Calculated properties

crystal	system	method	remark	onset of the O K-edge absorption (where the cross-section reaches 0.25 Mb) [eV]	centroid of the O K-edge absorption (over 528 to 548 eV) [eV]	peak energy of the O K-edge absorption (1st of 2 peaks) [eV]	peak energy of the O K-edge absorption (2nd of 2 peaks) [eV]
low-density a-InGaZnO4 model with ρ = 5.24 g·cm⁻³	O atom (neighbours Ga at 1.82 Å (which has 4 O), Zn at 1.88 Å (4 O), In at 2.16 Å (5 O)), quenched structure 7, no defects, broadening of 1 eV, energy axis shifted so the ZnO peak matches experiment	r²SCAN with a full core hole	such values missed their lab check; a learned potential made the glass	531.90	538.77	534.0	539.8